r2SCAN predicts that a tetragonal CoIr$_{4}$(110) slab (I4/m) (terminated by a half layer of Co, with Ir beneath) has an average surface stress (f$_{xx}$ + f$_{yy}$)/2 (positive in tension) of 1.8 N/m.
r2SCAN+U gives a triclinic LuV$_{2}$O$_{6}$(001) slab (P$\bar{1}$) (O-terminated, with O and V beneath) a calculated E$_{g}$(surface) of 1.25 eV.